Computed values

At the PBEsol level, Mg4TeSSe2 (I-42m, #121) shows a density of 3.216 g/cm³, a mean distance to the nearest neighbour of 2.527 Å, a lattice constant a of 6.004 Å, a lattice constant c of 11.88 Å, a mean distance from S to its 4 nearest neighbours of 2.459 Å and a mean distance from Te to its 4 nearest neighbours of 2.757 Å.

According to LDA, B2PN (Cm) has a density of 3.279 g/cm³, a mean distance to the nearest neighbour of 1.681 Å, a lattice constant a of 10.56 Å, a lattice constant b of 2.855 Å, a lattice constant c of 5.001 Å and a β of the conventional cell of 116.6 °.